formula	space group	theory	calculated E_g,dir^TASK − E_g,fund^TASK [eV]
monoclinic CeNa₂O₃	C2/c, #15	TASK	0.00